DFT results

With RPBE//rev-vdW-DF2, we obtain for the reaction CHCCHO* + O* → CHCCO* + OH* on Rh(100) (remark: not checked against measurements) a reaction energy E_rxn, non-interacting separate adsorbates of -0.45 eV. With B3LYP-D4/C-PCM, we obtain for the first transition state in the aqueous oxidation of the Al-As bond of AlCl2(H2O)-AsH2 (a cluster model of AlAs) by H2O2 (3 further explicit waters, etchant at 1 mol/L, multistep oxidation; at this point: H transfer) an Al–As distance to the leaving group of 2.459 Å and a magnitude of the imaginary frequency ν‡ of 1094 cm⁻¹. Calculations on perovskite-type SrZrO3 with 1 Mg on the Zr sublattice and 1 vacancy on the O sublattice per 8 formula units (most favorable arrangement found, P1 symmetry, no external stress) with GGA-PBEsol (remark: not checked against measurements) yield a lowest Γ-point optical phonon frequency (39-atom cell, no LO-TO splitting) of 60 cm⁻¹ and an ω_max(Γ) (optical modes, 39-atom cell, no LO-TO splitting) of 806 cm⁻¹. Calculations on the reaction Ru(cymene)(tmm)* → Ru(CH2C(CH)CH2)(cymene)* + H* on Ru(0001) precovered with 7.5 CO per nm² (1.59 nm² cell, cymene: p-cymene, tmm: trimethylenemethane) with harmonic transition-state theory on optB88-vdW//rev-vdW-DF2 (remark: the same calculation in rev-vdW-DF2 missed its lab check on clean surfaces' barriers; a lower path may have been missed; may be too fast, as any rise to the separated fragments isn't counted) yield a log10 of the forward rate constant in s⁻¹ at 200 °C of 9.9, a log10 of the forward rate constant in s⁻¹ at 300 °C of 10.4 and a log10 of the forward rate constant in s⁻¹ at 400 °C of 10.8.